monoclinic ordered Mg0.75Cd0.25O (C2/m, No. 12) | MACE-MPA-0 (machine-learned potential) | compression modulus 138 GPa
SnSi3 (P3m1), +2.4% uniaxial strain along [1-100] | r2SCAN | V/N 23.8 Å3/atom
HfZr2VN4 (Pmm2), -1.2% uniaxial strain along [010] | PET-OMat-S (machine-learned potential) | E_strain 2.445 meV atom⁻¹ | stress along the uniaxial loading direction (positive for tension) -5.837 GPa
monoclinic Ge2Sb2S5 (Cm, No. 8), -0.8% strain applied along the [001] axis | r2SCAN | E_strain 0.264 meV atom⁻¹ | stress along the uniaxial loading direction (positive for tension) -0.402 GPa
trigonal ordered Sn0.125Si0.875C (P3m1, No. 156) | r2SCAN | average electron effective mass 0.39 m₀
AlBP2, sheet | RPBE+D3 | electron affinity (EA) 3.48 eV
monoclinic NaSb (P21/c, No. 14), -2.4% (100) biaxial strain | r2SCAN | distance from Na to its farthest first-shell neighbor 3.646 angstrom | perpendicular strain ε_⊥ along the (100) normal 1.528 %
trigonal ordered MoSe1.25Te0.75 (P3m1, No. 156), +3.6% (0001) biaxial strain | PBE+D3(BJ) | perpendicular strain ε_⊥ along the (0001) normal -1.535 %
tetragonal SmPd2Ga2 (I4/mmm, No. 139), -1.6% strain applied along the [100] axis | PBE | D(E) averaged from about 0.2 eV below to about 0.2 eV above E_F 1.969 states/eV per atom | spin polarization ratio near the Fermi energy 69.35 % | maximum local spin moment 5.450 μ_B | E_strain 0.459 meV atom⁻¹ | stress along the uniaxial loading direction (positive for tension) -0.412 GPa
tetragonal Lu2VCrO6 (P4/mmm, No. 123), with the lattice vectors of La2VCrO6 | PBE | magnetization M 0.49 μB per atom
hexagonal Cs2Zn3N2Te (P6/mmm, No. 191) | PBE | V/N 31.4 Å3/atom
Li2NiO2 (Immm) | PET-OMat-S (machine-learned potential) | lowest zone-center optical phonon frequency (negative if imaginary) 242.4 cm-1